First-principles data

Q: What does LAK ΔSCF on r²SCAN geometries give for a Zn atom (neighbours O at 1.95, 1.99, 2.03 and 2.04 Å; nearest metal Zn at 2.95 Å; 2.43 Å from the defect) at interstitial H (charge +1; as a hydroxyl; nearest metals Ga at 2.3 Å, Zn at 2.4 Å, Zn at 2.5 Å, Ga at 2.6 Å and Zn at 3.2 Å) in amorphous InGaZnO4 (cooled at 3 K/ps) (remark: not checked against measurements; a learned potential made the glass; without the cell's charged background, about 0.2 eV higher per unit of positive charge)?
A: The ΔBE(Zn 2p) relative to the Zn mean in the defect-free film is 0.41 eV.